DFT results

orthorhombic Li2Se (space group Immm), neutral F in an interstitial position, under +0.5% of biaxial strain in the (110) plane, 24-atom cell by DFT-PBE -> maximum atomic displacement in the host lattice 0.601 Å
CuAu-ordered GaAlN2 (space group P-4m2), neutral O interstitial, 32-atom cell by DFT-PBEsol -> maximum atomic displacement in the host lattice 0.590 Å
monoclinic ordered Hf0.6Zr0.4N (space group C2/m), neutral N interstitial, 30-atom cell by DFT (r2SCAN) -> maximum atomic displacement in the host lattice 0.326 Å
AlB2-type VB2 (space group P6/mmm), neutral N in an interstitial position, 24-atom cell by DFT (r2SCAN) -> maximum atomic displacement in the host lattice 0.183 Å
trigonal Ga2AlSb3 (space group P3m1), neutral Ga interstitial, 24-atom cell by DFT-PBE -> maximum atomic displacement in the host lattice 0.163 Å
C15 HfZn2 (space group Fd-3m), neutral B interstitial, 24-atom cell by DFT (r2SCAN) -> maximum atomic displacement in the host lattice 0.530 Å
tetragonal LaSc2S4I (space group P4/mmm), neutral S-site vacancy, 32-atom cell by DFT (r2SCAN) -> maximum atomic displacement in the host lattice 0.350 Å
zinc-blende GeC (space group F-43m), neutral Li in an interstitial position, 32-atom cell by DFT (r2SCAN) -> maximum atomic displacement in the host lattice 0.079 Å
tetragonal In2GaPAs2 (space group P-4m2), neutral O in an interstitial position, 24-atom cell by DFT-PBEsol -> maximum atomic displacement in the host lattice 0.453 Å
Pt2CuAl6 (space group P-3m1), neutral Cu interstitial, 36-atom cell by DFT (r2SCAN) -> maximum atomic displacement in the host lattice 0.082 Å
modified-fluorite RuO2, neutral N in an interstitial position, 24-atom cell by DFT-PBEsol -> maximum atomic displacement in the host lattice 0.692 Å
monoclinic NbS2Cl2 (space group C2/m), neutral Li in an interstitial position, 30-atom cell by PBE+D3(BJ) -> maximum atomic displacement in the host lattice 0.074 Å